Calculated properties

LDA run on ZrCuIn in F-43m finished: lowest ω_opt(Γ) (< 0 if imaginary) = 181.6 cm⁻¹
RPA@r2SCAN run on AlCo2La2Si in P4mm finished: E_f = -0.45 eV atom⁻¹
r2SCAN run on InNbO4 in P2/c finished: average distance between Nb and its 6 nearest neighbours = 2.007 angstrom
HSE06+D3(BJ) run on F3P in Ama2, external pressure of 2 GPa finished: calculated min. direct gap = 7.404 eV